Compound  Space group  Functional  Result
CuYSrTe3  P2_1/m  r2SCAN+rVV10 shifted to the HSE06 gap  refractive index at 589 nm (at 34° from c) 3.02; refractive index at 589 nm (along b) 3.20; refractive index at 589 nm (at 48° from a) 3.25
Sn$_{3}$Rh$_{9}$Lu$_{3}$Si$_{2}$  #189  DFT (r2SCAN)  mean Bader charge (Lu) 1.71 e; mean Bader charge (Rh) -0.91 e; mean Bader charge (Sn) 0.53 e; mean Bader charge (Si) 0.71 e
CaCo$_{2}$O$_{10}$P$_{2}$  #70  hybrid DFT (HSE06)  sizes of the largest moments within atomic spheres (Co) 1.89 μB; sizes of the largest moments within atomic spheres (O) 0.60 μB
Cu$_{3}$TlBr$_{8}$  #6  r2SCAN+U+rVV10  nearest neighbours (Cu–Br) 2.38 Å; nearest neighbours (Tl–Br) 2.65 Å
Cs2KIn3F12  R-3m  DFT (r2SCAN)  hole mass (in the ab plane) 15 m_e; hole mass (along c) 7.5 m_e
SnCu$_{2}$La$_{2}$Si  #187  DFT (r2SCAN)  bulk modulus 78 GPa
ZnPtRhNi  #119  DFT (r2SCAN)  colour CIELAB (L*) 84; colour CIELAB (a*) -2; colour CIELAB (b*) 6; colour CIELAB (C*) 6
WK$_{3}$N$_{3}$  #63  DFT (r2SCAN)  computed least direct gap with spin-orbit coupling 1.96 eV
Bi$_{2}$Sc$_{2}$Sr$_{2}$As  #139  r2SCAN+rVV10  unscreened plasma energy of free electrons 2.13 eV; least unscreened plasma energy over polarisations 0.97 eV; lowest plasmon 11.59 eV; sunlight absorbed by an opaque piece 61 %; daylight through a 10 nm film 35 %; width of hyperbolic range 0.00 eV
AlSc$_{2}$Si  #38  DFT (r2SCAN)  interband ε2 (3 eV) 12; interband ε2 (5 eV) 11
SnGa$_{2}$Te$_{4}$  #66  r2SCAN+rVV10  volume 31 Å³/atom
GaCrMo  #107  DFT (r2SCAN)  states at the Fermi level per eV per atom of its element (Mo 4d) 0.32; states at the Fermi level per eV per atom of its element (Cr 3d) 0.48; states at the Fermi level per eV per atom of its element (Ga 4s) 0.007; states at the Fermi level per eV per atom of its element (Ga 4p) 0.038
GaRu$_{2}$CaC  #63  DFT (r2SCAN)  interband ε2 (0.5 eV) 52; interband ε2 (0.75 eV) 42; interband ε2 (1 eV) 39; interband ε2 (1.25 eV) 39; interband ε2 (1.5 eV) 27; interband ε2 (2 eV) 17
PtRu$_{2}$Ta$_{3}$  #51  DFT (r2SCAN)  interband ε2 (3 eV) 21; interband ε2 (5 eV) 14
HfRhAu2  Pmmn  DFT (r2SCAN)  electrons per atom (filled shells, Hf 5d) 3.0; band centre from the Fermi level (filled shells, Hf 5d) -3.21 eV; electrons per atom (filled shells, Rh 4d) 8.5; band centre from the Fermi level (filled shells, Rh 4d) -2.28 eV; electrons per atom (filled shells, Au 5d) 9.6; band centre from the Fermi level (filled shells, Au 5d) -5.18 eV
C$_{26}$H$_{22}$MnN$_{12}$  #2  r2SCAN+rVV10  bulk over shear modulus 2.74; longitudinal sound speed 3.67 km/s; transverse sound speed 1.82 km/s; mean sound speed 2.04 km/s; Debye temperature 281 K; minimum lattice thermal conductivity 0.87 W/(m K)